Relaxed structures from a DFT study of an adlayer of vtms on Al/Cu-terminated η2-CuAl(001) (axes b < c < a)

They can include metastable forms and reference structures, such as a clean host or a free molecule. Learned potentials proposed many of the starting structures, and made any amorphous part.

A slab (Al72C5Cu66H12Si), relaxed in rev-vdW-DF2 with the first 96 atoms held:
156
Lattice="12.7364 0 0 -3.9308 11.6078 0 0 0 30" pbc="T T F"
Al 2.988 1.012 6
Al 9.356 1.012 6
Cu 0.957 2.48 6.026
Cu 7.325 2.48 6.026
Al 1.677 4.881 6
Al 8.045 4.881 6
Cu -0.354 6.35 6.026
Cu 6.015 6.35 6.026
Al 0.367 8.75 6
Al 6.735 8.75 6
Cu -1.664 10.219 6.026
Cu 4.704 10.219 6.026
Al 0.236 0.08 6.053
Al 6.604 0.08 6.053
Al -1.074 3.949 6.053
Al 5.294 3.949 6.053
Al -2.385 7.819 6.053
Al 3.984 7.819 6.053
Cu 3.058 3.192 7.314
Cu 9.426 3.192 7.314
Cu 1.748 7.061 7.314
Cu 8.116 7.061 7.314
Cu 0.438 10.931 7.314
Cu 6.806 10.931 7.314
Cu 5.284 1.789 7.399
Cu 11.652 1.789 7.399
Cu 3.973 5.659 7.399
Cu 10.341 5.659 7.399
Cu 2.663 9.528 7.399
Cu 9.031 9.528 7.399
Al 0.909 2.464 8.638
Al 7.277 2.464 8.638
Al -0.401 6.334 8.638
Al 5.967 6.334 8.638
Al -1.711 10.203 8.638
Al 4.657 10.203 8.638
Al 3.487 1.181 8.86
Al 9.855 1.181 8.86
Al 2.177 5.05 8.86
Al 8.545 5.05 8.86
Al 0.866 8.919 8.86
Al 7.235 8.919 8.86
Al 4.754 3.767 9.083
Al 11.123 3.767 9.083
Al 3.444 7.636 9.083
Al 9.812 7.636 9.083
Al 2.134 11.505 9.083
Al 8.502 11.505 9.083
Cu 1.69 0.572 10.321
Cu 8.059 0.572 10.321
Cu 0.38 4.442 10.321
Cu 6.748 4.442 10.321
Cu -0.93 8.311 10.321
Cu 5.438 8.311 10.321
Cu 2.605 3.039 10.406
Cu 8.974 3.039 10.406
Cu 1.295 6.908 10.406
Cu 7.663 6.908 10.406
Cu -0.015 10.777 10.406
Cu 6.353 10.777 10.406
Al 3.986 1.35 11.72
Al 10.354 1.35 11.72
Al 0.37 2.282 11.668
Al 6.738 2.282 11.668
Cu 4.707 3.75 11.694
Cu 11.075 3.75 11.694
Al 2.676 5.219 11.72
Al 9.044 5.219 11.72
Al -0.941 6.151 11.668
Al 5.427 6.151 11.668
Cu 3.397 7.62 11.694
Cu 9.765 7.62 11.694
Al 1.366 9.088 11.72
Al 7.734 9.088 11.72
Al -2.251 10.02 11.668
Al 4.117 10.02 11.668
Cu 2.086 11.489 11.694
Cu 8.455 11.489 11.694
Cu 1.75 0.593 12.982
Cu 8.119 0.593 12.982
Cu 0.44 4.462 12.982
Cu 6.808 4.462 12.982
Cu -0.87 8.331 12.982
Cu 5.498 8.331 12.982
Cu 2.666 3.059 13.067
Cu 9.034 3.059 13.067
Cu 1.355 6.928 13.067
Cu 7.723 6.928 13.067
Cu 0.045 10.798 13.067
Cu 6.413 10.798 13.067
Al 4.659 3.734 14.305
Al 11.028 3.734 14.305
Al 3.349 7.604 14.305
Al 9.717 7.604 14.305
Al 2.039 11.473 14.305
Al 8.407 11.473 14.305
Al 7.223 2.442 14.544
Al -0.456 6.303 14.548
Al 5.91 6.318 14.547
Al -1.778 10.168 14.536
Al 4.599 10.178 14.54
Al 0.912 2.487 14.626
Al 3.469 1.136 14.732
Al 9.801 1.155 14.744
Al 8.487 5.027 14.773
Al 2.12 5.076 14.758
Al 0.804 8.902 14.776
Al 7.186 8.907 14.773
Cu 11.803 1.801 16.001
Cu 1.26 0.444 16.051
Cu 5.447 1.846 16.072
Cu 4.132 5.706 16.079
Cu 10.496 5.712 16.076
Cu 2.821 9.574 16.074
Cu 9.17 9.637 16.098
Cu 7.601 0.405 16.162
Cu -0.077 4.25 16.178
Cu 6.276 4.285 16.178
Cu -1.394 8.152 16.156
Cu 4.982 8.166 16.172
Al 3.917 3.474 17.128
Al 10.4 3.494 17.146
Al 2.677 7.362 17.148
Al 1.374 11.244 17.148
Cu 3.323 1.117 17.223
Cu 9.725 1.141 17.239
Al 9.069 7.409 17.158
Al 7.719 2.607 17.303
Cu 2.001 4.96 17.265
Cu 8.398 5.002 17.287
Al 0.014 6.451 17.319
Al 6.408 6.5 17.308
Cu 0.702 8.86 17.291
Cu 7.115 8.905 17.287
Al -1.315 10.362 17.293
Al 5.202 10.393 17.268
Al 7.973 11.381 17.619
Al 1.165 2.496 17.654
C -0.056 0.405 19.382
C 0.329 1.898 19.4
H -0.597 2.513 19.425
H -3.098 11.377 19.565
H 3.601 1.749 20.054
H 2.233 4.578 20.088
H 11.958 0.166 20.185
H 2.869 0.401 20.95
C 2.994 1.495 20.939
Si 1.33 2.384 20.924
C 1.623 4.249 20.945
H 0.671 4.803 20.902
H 3.574 1.772 21.834
H 2.146 4.554 21.866
H 0.22 0.823 22.54
C 0.386 1.91 22.486
H -0.599 2.401 22.518
H 0.941 2.209 23.389

A slab (Al72C5Cu66H12Si), relaxed in rev-vdW-DF2 with the first 96 atoms held:
156
Lattice="12.7364 0 0 -3.9308 11.6078 0 0 0 30" pbc="T T F"
Al 2.988 1.012 6
Al 9.356 1.012 6
Cu 0.957 2.48 6.026
Cu 7.325 2.48 6.026
Al 1.677 4.881 6
Al 8.045 4.881 6
Cu -0.354 6.35 6.026
Cu 6.015 6.35 6.026
Al 0.367 8.75 6
Al 6.735 8.75 6
Cu -1.664 10.219 6.026
Cu 4.704 10.219 6.026
Al 0.236 0.08 6.053
Al 6.604 0.08 6.053
Al -1.074 3.949 6.053
Al 5.294 3.949 6.053
Al -2.385 7.819 6.053
Al 3.984 7.819 6.053
Cu 3.058 3.192 7.314
Cu 9.426 3.192 7.314
Cu 1.748 7.061 7.314
Cu 8.116 7.061 7.314
Cu 0.438 10.931 7.314
Cu 6.806 10.931 7.314
Cu 5.284 1.789 7.399
Cu 11.652 1.789 7.399
Cu 3.973 5.659 7.399
Cu 10.341 5.659 7.399
Cu 2.663 9.528 7.399
Cu 9.031 9.528 7.399
Al 0.909 2.464 8.638
Al 7.277 2.464 8.638
Al -0.401 6.334 8.638
Al 5.967 6.334 8.638
Al -1.711 10.203 8.638
Al 4.657 10.203 8.638
Al 3.487 1.181 8.86
Al 9.855 1.181 8.86
Al 2.177 5.05 8.86
Al 8.545 5.05 8.86
Al 0.866 8.919 8.86
Al 7.235 8.919 8.86
Al 4.754 3.767 9.083
Al 11.123 3.767 9.083
Al 3.444 7.636 9.083
Al 9.812 7.636 9.083
Al 2.134 11.505 9.083
Al 8.502 11.505 9.083
Cu 1.69 0.572 10.321
Cu 8.059 0.572 10.321
Cu 0.38 4.442 10.321
Cu 6.748 4.442 10.321
Cu -0.93 8.311 10.321
Cu 5.438 8.311 10.321
Cu 2.605 3.039 10.406
Cu 8.974 3.039 10.406
Cu 1.295 6.908 10.406
Cu 7.663 6.908 10.406
Cu -0.015 10.777 10.406
Cu 6.353 10.777 10.406
Al 3.986 1.35 11.72
Al 10.354 1.35 11.72
Al 0.37 2.282 11.668
Al 6.738 2.282 11.668
Cu 4.707 3.75 11.694
Cu 11.075 3.75 11.694
Al 2.676 5.219 11.72
Al 9.044 5.219 11.72
Al -0.941 6.151 11.668
Al 5.427 6.151 11.668
Cu 3.397 7.62 11.694
Cu 9.765 7.62 11.694
Al 1.366 9.088 11.72
Al 7.734 9.088 11.72
Al -2.251 10.02 11.668
Al 4.117 10.02 11.668
Cu 2.086 11.489 11.694
Cu 8.455 11.489 11.694
Cu 1.75 0.593 12.982
Cu 8.119 0.593 12.982
Cu 0.44 4.462 12.982
Cu 6.808 4.462 12.982
Cu -0.87 8.331 12.982
Cu 5.498 8.331 12.982
Cu 2.666 3.059 13.067
Cu 9.034 3.059 13.067
Cu 1.355 6.928 13.067
Cu 7.723 6.928 13.067
Cu 0.045 10.798 13.067
Cu 6.413 10.798 13.067
Al 4.659 3.734 14.305
Al 11.028 3.734 14.305
Al 3.349 7.604 14.305
Al 9.717 7.604 14.305
Al 2.039 11.473 14.305
Al 8.407 11.473 14.305
Al 0.842 2.43 14.536
Al 7.22 2.44 14.54
Al 5.913 6.312 14.544
Al -1.766 10.173 14.548
Al 4.6 10.188 14.547
Al -0.398 6.356 14.627
Al 2.158 5.005 14.732
Al 8.491 5.024 14.744
Al 3.425 1.164 14.776
Al 9.806 1.168 14.773
Al 0.809 8.945 14.758
Al 7.177 8.896 14.772
Cu 10.493 5.671 16.001
Cu 5.441 1.836 16.074
Cu 11.79 1.899 16.098
Cu -0.051 4.313 16.052
Cu 4.136 5.716 16.072
Cu 2.822 9.575 16.079
Cu 9.186 9.582 16.076
Cu 1.226 0.414 16.156
Cu 7.602 0.428 16.172
Cu 6.291 4.274 16.162
Cu -1.388 8.12 16.178
Cu 4.965 8.155 16.178
Al 3.994 3.506 17.148
Al 2.606 7.344 17.128
Al 9.09 7.363 17.145
Al 1.367 11.232 17.148
Cu 2.013 4.986 17.224
Cu 8.414 5.011 17.239
Al 7.759 11.278 17.158
Cu 3.323 1.122 17.291
Cu 9.735 1.167 17.288
Al 1.305 2.624 17.294
Al 7.823 2.655 17.268
Al 6.408 6.477 17.304
Cu 0.69 8.83 17.265
Cu 7.088 8.872 17.287
Al -1.296 10.321 17.319
Al 5.097 10.369 17.309
Al 10.594 3.643 17.62
Al -0.145 6.367 17.654
C -1.366 4.277 19.383
C -0.983 5.77 19.401
H -1.91 6.384 19.422
H -0.478 3.642 19.566
H 2.291 5.635 20.069
H 0.909 8.456 20.086
H 10.648 4.037 20.186
C 1.679 5.378 20.95
Si 0.012 6.261 20.926
C 0.298 8.126 20.944
H -0.655 8.677 20.898
H 1.559 4.283 20.959
H 2.252 5.657 21.849
H 0.82 8.437 21.863
H -1.099 4.701 22.544
C -0.935 5.788 22.487
H -1.922 6.277 22.514
H -0.385 6.092 23.391

A slab (Al72C5Cu66H12Si), relaxed in rev-vdW-DF2 with the first 96 atoms held:
156
Lattice="12.7364 0 0 -3.9308 11.6078 0 0 0 30" pbc="T T F"
Al 2.988 1.012 6
Al 9.356 1.012 6
Cu 0.957 2.48 6.026
Cu 7.325 2.48 6.026
Al 1.677 4.881 6
Al 8.045 4.881 6
Cu -0.354 6.35 6.026
Cu 6.015 6.35 6.026
Al 0.367 8.75 6
Al 6.735 8.75 6
Cu -1.664 10.219 6.026
Cu 4.704 10.219 6.026
Al 0.236 0.08 6.053
Al 6.604 0.08 6.053
Al -1.074 3.949 6.053
Al 5.294 3.949 6.053
Al -2.385 7.819 6.053
Al 3.984 7.819 6.053
Cu 3.058 3.192 7.314
Cu 9.426 3.192 7.314
Cu 1.748 7.061 7.314
Cu 8.116 7.061 7.314
Cu 0.438 10.931 7.314
Cu 6.806 10.931 7.314
Cu 5.284 1.789 7.399
Cu 11.652 1.789 7.399
Cu 3.973 5.659 7.399
Cu 10.341 5.659 7.399
Cu 2.663 9.528 7.399
Cu 9.031 9.528 7.399
Al 0.909 2.464 8.638
Al 7.277 2.464 8.638
Al -0.401 6.334 8.638
Al 5.967 6.334 8.638
Al -1.711 10.203 8.638
Al 4.657 10.203 8.638
Al 3.487 1.181 8.86
Al 9.855 1.181 8.86
Al 2.177 5.05 8.86
Al 8.545 5.05 8.86
Al 0.866 8.919 8.86
Al 7.235 8.919 8.86
Al 4.754 3.767 9.083
Al 11.123 3.767 9.083
Al 3.444 7.636 9.083
Al 9.812 7.636 9.083
Al 2.134 11.505 9.083
Al 8.502 11.505 9.083
Cu 1.69 0.572 10.321
Cu 8.059 0.572 10.321
Cu 0.38 4.442 10.321
Cu 6.748 4.442 10.321
Cu -0.93 8.311 10.321
Cu 5.438 8.311 10.321
Cu 2.605 3.039 10.406
Cu 8.974 3.039 10.406
Cu 1.295 6.908 10.406
Cu 7.663 6.908 10.406
Cu -0.015 10.777 10.406
Cu 6.353 10.777 10.406
Al 3.986 1.35 11.72
Al 10.354 1.35 11.72
Al 0.37 2.282 11.668
Al 6.738 2.282 11.668
Cu 4.707 3.75 11.694
Cu 11.075 3.75 11.694
Al 2.676 5.219 11.72
Al 9.044 5.219 11.72
Al -0.941 6.151 11.668
Al 5.427 6.151 11.668
Cu 3.397 7.62 11.694
Cu 9.765 7.62 11.694
Al 1.366 9.088 11.72
Al 7.734 9.088 11.72
Al -2.251 10.02 11.668
Al 4.117 10.02 11.668
Cu 2.086 11.489 11.694
Cu 8.455 11.489 11.694
Cu 1.75 0.593 12.982
Cu 8.119 0.593 12.982
Cu 0.44 4.462 12.982
Cu 6.808 4.462 12.982
Cu -0.87 8.331 12.982
Cu 5.498 8.331 12.982
Cu 2.666 3.059 13.067
Cu 9.034 3.059 13.067
Cu 1.355 6.928 13.067
Cu 7.723 6.928 13.067
Cu 0.045 10.798 13.067
Cu 6.413 10.798 13.067
Al 4.659 3.734 14.305
Al 11.028 3.734 14.305
Al 3.349 7.604 14.305
Al 9.717 7.604 14.305
Al 2.039 11.473 14.305
Al 8.407 11.473 14.305
Al 7.223 2.442 14.543
Al -0.455 6.305 14.55
Al 5.909 6.318 14.547
Al -1.776 10.166 14.538
Al 4.595 10.177 14.534
Al 0.912 2.488 14.628
Al 3.47 1.139 14.73
Al 9.801 1.155 14.745
Al 8.487 5.027 14.773
Al 2.119 5.074 14.762
Al 0.804 8.903 14.776
Al 7.186 8.907 14.769
Cu 1.263 0.442 16.041
Cu 11.805 1.797 16.009
Cu 5.447 1.849 16.071
Cu 4.132 5.703 16.08
Cu 10.496 5.713 16.074
Cu 2.821 9.575 16.075
Cu 9.169 9.638 16.098
Cu 7.602 0.408 16.161
Cu -0.078 4.251 16.177
Cu 6.277 4.286 16.176
Cu -1.395 8.154 16.163
Cu 4.982 8.163 16.17
Al 3.922 3.475 17.147
Al 10.398 3.495 17.141
Al 2.678 7.361 17.148
Al 1.374 11.246 17.148
Cu 3.327 1.117 17.219
Cu 9.73 1.141 17.244
Al 9.071 7.408 17.157
Al 5.208 10.394 17.244
Al 7.72 2.608 17.302
Cu 2.001 4.961 17.269
Cu 8.399 5.002 17.288
Al 0.016 6.451 17.323
Al 6.408 6.498 17.307
Cu 0.702 8.862 17.291
Cu 7.116 8.904 17.284
Al -1.318 10.367 17.301
Al 1.173 2.496 17.645
Al 7.977 11.375 17.632
C 0 0.348 19.391
C 0.351 1.846 19.38
H -2.987 11.364 19.411
H -0.558 2.466 19.512
H 9.467 0.361 20.137
H 7.043 9.199 20.087
H 1.038 2.114 20.205
H 8.634 9.043 20.864
C 7.656 9.546 20.936
Si 7.858 11.423 20.932
C 10.093 0.636 21.002
H 10.178 1.735 21.01
H 9.554 0.338 21.915
H 7.17 9.201 21.862
C 0.016 0.311 22.476
H 0.132 1.403 22.546
H -2.907 11.474 22.474
H 8.307 11.578 23.389

A slab (Al72C5Cu66H12Si), relaxed in rev-vdW-DF2 with the first 96 atoms held:
156
Lattice="12.7364 0 0 -3.9308 11.6078 0 0 0 30" pbc="T T F"
Al 2.988 1.012 6
Al 9.356 1.012 6
Cu 0.957 2.48 6.026
Cu 7.325 2.48 6.026
Al 1.677 4.881 6
Al 8.045 4.881 6
Cu -0.354 6.35 6.026
Cu 6.015 6.35 6.026
Al 0.367 8.75 6
Al 6.735 8.75 6
Cu -1.664 10.219 6.026
Cu 4.704 10.219 6.026
Al 0.236 0.08 6.053
Al 6.604 0.08 6.053
Al -1.074 3.949 6.053
Al 5.294 3.949 6.053
Al -2.385 7.819 6.053
Al 3.984 7.819 6.053
Cu 3.058 3.192 7.314
Cu 9.426 3.192 7.314
Cu 1.748 7.061 7.314
Cu 8.116 7.061 7.314
Cu 0.438 10.931 7.314
Cu 6.806 10.931 7.314
Cu 5.284 1.789 7.399
Cu 11.652 1.789 7.399
Cu 3.973 5.659 7.399
Cu 10.341 5.659 7.399
Cu 2.663 9.528 7.399
Cu 9.031 9.528 7.399
Al 0.909 2.464 8.638
Al 7.277 2.464 8.638
Al -0.401 6.334 8.638
Al 5.967 6.334 8.638
Al -1.711 10.203 8.638
Al 4.657 10.203 8.638
Al 3.487 1.181 8.86
Al 9.855 1.181 8.86
Al 2.177 5.05 8.86
Al 8.545 5.05 8.86
Al 0.866 8.919 8.86
Al 7.235 8.919 8.86
Al 4.754 3.767 9.083
Al 11.123 3.767 9.083
Al 3.444 7.636 9.083
Al 9.812 7.636 9.083
Al 2.134 11.505 9.083
Al 8.502 11.505 9.083
Cu 1.69 0.572 10.321
Cu 8.059 0.572 10.321
Cu 0.38 4.442 10.321
Cu 6.748 4.442 10.321
Cu -0.93 8.311 10.321
Cu 5.438 8.311 10.321
Cu 2.605 3.039 10.406
Cu 8.974 3.039 10.406
Cu 1.295 6.908 10.406
Cu 7.663 6.908 10.406
Cu -0.015 10.777 10.406
Cu 6.353 10.777 10.406
Al 3.986 1.35 11.72
Al 10.354 1.35 11.72
Al 0.37 2.282 11.668
Al 6.738 2.282 11.668
Cu 4.707 3.75 11.694
Cu 11.075 3.75 11.694
Al 2.676 5.219 11.72
Al 9.044 5.219 11.72
Al -0.941 6.151 11.668
Al 5.427 6.151 11.668
Cu 3.397 7.62 11.694
Cu 9.765 7.62 11.694
Al 1.366 9.088 11.72
Al 7.734 9.088 11.72
Al -2.251 10.02 11.668
Al 4.117 10.02 11.668
Cu 2.086 11.489 11.694
Cu 8.455 11.489 11.694
Cu 1.75 0.593 12.982
Cu 8.119 0.593 12.982
Cu 0.44 4.462 12.982
Cu 6.808 4.462 12.982
Cu -0.87 8.331 12.982
Cu 5.498 8.331 12.982
Cu 2.666 3.059 13.067
Cu 9.034 3.059 13.067
Cu 1.355 6.928 13.067
Cu 7.723 6.928 13.067
Cu 0.045 10.798 13.067
Cu 6.413 10.798 13.067
Al 4.659 3.734 14.305
Al 11.028 3.734 14.305
Al 3.349 7.604 14.305
Al 9.717 7.604 14.305
Al 2.039 11.473 14.305
Al 8.407 11.473 14.305
Al 0.851 2.44 14.539
Al 7.213 2.429 14.535
Al -0.45 6.312 14.549
Al -1.77 10.187 14.546
Al 4.599 10.171 14.543
Al 5.967 6.357 14.623
Al 2.129 5.023 14.743
Al 8.525 5.01 14.731
Al 3.438 1.168 14.773
Al 9.794 1.162 14.776
Al 0.807 8.9 14.768
Al 7.175 8.944 14.76
Cu 6.319 4.311 16.047
Cu 4.13 5.675 16.021
Cu 11.81 1.834 16.074
Cu 5.427 1.894 16.098
Cu 10.507 5.716 16.072
Cu 2.817 9.581 16.073
Cu 9.188 9.573 16.079
Cu 1.235 0.426 16.17
Cu 7.596 0.414 16.151
Cu -0.079 4.273 16.163
Cu 4.974 8.12 16.184
Cu -1.405 8.155 16.178
Al 10.361 3.504 17.15
Al 8.972 7.34 17.134
Al 7.736 11.23 17.149
Cu 2.045 5.012 17.231
Cu 8.382 4.979 17.214
Al 2.717 7.367 17.15
Al 1.393 11.274 17.158
Cu 9.692 1.123 17.29
Cu 3.37 1.168 17.288
Al 7.666 2.616 17.298
Al 1.46 2.654 17.26
Al 0.039 6.478 17.307
Cu 7.055 8.823 17.268
Cu 0.716 8.873 17.281
Al 5.077 10.327 17.306
Al -1.272 10.37 17.307
Al 4.262 3.636 17.612
Al 6.188 6.365 17.65
C 4.777 4.365 19.433
C 5.76 5.557 19.466
H 3.829 8.308 19.52
H 6.776 5.175 19.699
H 3.786 4.661 19.829
H 6.826 8.69 20.034
H 5.126 3.542 20.081
H 2.909 6.957 20.251
C 3.728 7.677 20.422
Si 5.358 6.806 20.815
C 6.725 8.097 20.959
H 7.7 7.624 21.157
H 3.413 8.342 21.242
H 6.519 8.799 21.784
H 4.374 5.175 22.443
C 5.175 5.929 22.474
H 6.108 5.414 22.75
H 4.935 6.643 23.277

A slab (Al72C10Cu66H24Si2), relaxed in rev-vdW-DF2 with the first 96 atoms held:
174
Lattice="12.7364 0 0 -3.9308 11.6078 0 0 0 30" pbc="T T F"
Al 2.988 1.012 6
Al 9.356 1.012 6
Cu 0.957 2.48 6.026
Cu 7.325 2.48 6.026
Al 1.677 4.881 6
Al 8.045 4.881 6
Cu -0.354 6.35 6.026
Cu 6.015 6.35 6.026
Al 0.367 8.75 6
Al 6.735 8.75 6
Cu -1.664 10.219 6.026
Cu 4.704 10.219 6.026
Al 0.236 0.08 6.053
Al 6.604 0.08 6.053
Al -1.074 3.949 6.053
Al 5.294 3.949 6.053
Al -2.385 7.819 6.053
Al 3.984 7.819 6.053
Cu 3.058 3.192 7.314
Cu 9.426 3.192 7.314
Cu 1.748 7.061 7.314
Cu 8.116 7.061 7.314
Cu 0.438 10.931 7.314
Cu 6.806 10.931 7.314
Cu 5.284 1.789 7.399
Cu 11.652 1.789 7.399
Cu 3.973 5.659 7.399
Cu 10.341 5.659 7.399
Cu 2.663 9.528 7.399
Cu 9.031 9.528 7.399
Al 0.909 2.464 8.638
Al 7.277 2.464 8.638
Al -0.401 6.334 8.638
Al 5.967 6.334 8.638
Al -1.711 10.203 8.638
Al 4.657 10.203 8.638
Al 3.487 1.181 8.86
Al 9.855 1.181 8.86
Al 2.177 5.05 8.86
Al 8.545 5.05 8.86
Al 0.866 8.919 8.86
Al 7.235 8.919 8.86
Al 4.754 3.767 9.083
Al 11.123 3.767 9.083
Al 3.444 7.636 9.083
Al 9.812 7.636 9.083
Al 2.134 11.505 9.083
Al 8.502 11.505 9.083
Cu 1.69 0.572 10.321
Cu 8.059 0.572 10.321
Cu 0.38 4.442 10.321
Cu 6.748 4.442 10.321
Cu -0.93 8.311 10.321
Cu 5.438 8.311 10.321
Cu 2.605 3.039 10.406
Cu 8.974 3.039 10.406
Cu 1.295 6.908 10.406
Cu 7.663 6.908 10.406
Cu -0.015 10.777 10.406
Cu 6.353 10.777 10.406
Al 3.986 1.35 11.72
Al 10.354 1.35 11.72
Al 0.37 2.282 11.668
Al 6.738 2.282 11.668
Cu 4.707 3.75 11.694
Cu 11.075 3.75 11.694
Al 2.676 5.219 11.72
Al 9.044 5.219 11.72
Al -0.941 6.151 11.668
Al 5.427 6.151 11.668
Cu 3.397 7.62 11.694
Cu 9.765 7.62 11.694
Al 1.366 9.088 11.72
Al 7.734 9.088 11.72
Al -2.251 10.02 11.668
Al 4.117 10.02 11.668
Cu 2.086 11.489 11.694
Cu 8.455 11.489 11.694
Cu 1.75 0.593 12.982
Cu 8.119 0.593 12.982
Cu 0.44 4.462 12.982
Cu 6.808 4.462 12.982
Cu -0.87 8.331 12.982
Cu 5.498 8.331 12.982
Cu 2.666 3.059 13.067
Cu 9.034 3.059 13.067
Cu 1.355 6.928 13.067
Cu 7.723 6.928 13.067
Cu 0.045 10.798 13.067
Cu 6.413 10.798 13.067
Al 4.659 3.734 14.305
Al 11.028 3.734 14.305
Al 3.349 7.604 14.305
Al 9.717 7.604 14.305
Al 2.039 11.473 14.305
Al 8.407 11.473 14.305
Al -1.779 10.161 14.528
Al 4.589 10.161 14.527
Al 0.92 2.49 14.632
Al 7.289 2.49 14.632
Al -0.456 6.311 14.551
Al 5.912 6.312 14.551
Al 3.473 1.134 14.703
Al 9.842 1.133 14.703
Al 2.122 5.075 14.758
Al 8.49 5.075 14.758
Al 0.817 8.912 14.771
Al 7.185 8.912 14.771
Cu 1.276 0.436 16.032
Cu 7.644 0.438 16.031
Cu 5.446 1.807 15.997
Cu 11.813 1.807 15.998
Cu 4.133 5.708 16.078
Cu 10.501 5.708 16.078
Cu 2.808 9.633 16.099
Cu 9.176 9.635 16.101
Cu -0.087 4.255 16.185
Cu 6.281 4.256 16.184
Cu -1.385 8.162 16.163
Cu 4.984 8.162 16.164
Al 3.961 3.465 17.133
Al 10.329 3.467 17.133
Al 2.69 7.392 17.146
Al 9.058 7.393 17.147
Cu 3.365 1.122 17.176
Cu 9.729 1.126 17.177
Al -1.213 10.4 17.246
Al 5.156 10.402 17.243
Cu 2.014 4.96 17.261
Cu 8.381 4.961 17.261
Al 0.035 6.471 17.315
Al 6.403 6.472 17.315
Cu 0.736 8.91 17.279
Cu 7.104 8.911 17.28
Al 1.195 2.492 17.628
Al 7.557 2.494 17.632
Al 1.609 11.382 17.616
Al 7.975 11.386 17.619
C -0.025 0.364 19.386
C 6.36 0.355 19.378
C 0.368 1.853 19.363
C 6.718 1.852 19.361
H -3.036 11.348 19.446
H 3.364 11.36 19.412
H -0.521 2.498 19.496
H 5.811 2.476 19.478
H 3.129 0.582 20.046
H 9.494 0.75 19.995
H 0.488 9.296 20.041
H 6.696 9.404 20.062
H 1.067 2.106 20.183
H 7.398 2.123 20.191
H 2.067 9.038 20.817
C 3.73 0.779 20.95
C 10.085 0.927 20.91
H 8.248 9.075 20.864
C 1.122 9.601 20.892
C 7.334 9.69 20.916
Si 1.441 11.462 20.904
Si 7.75 11.531 20.903
H 3.883 1.868 21.014
H 10.287 2.008 20.969
H 3.129 0.476 21.822
H 9.452 0.659 21.771
H 0.615 9.28 21.816
H 6.799 9.414 21.839
C -0.096 0.311 22.48
C 6.336 0.265 22.473
H 6.596 1.333 22.521
H 0.21 1.368 22.519
H -3.116 11.303 22.549
H 3.342 11.296 22.521
H 5.746 0.022 23.37
H 12.028 0.106 23.372
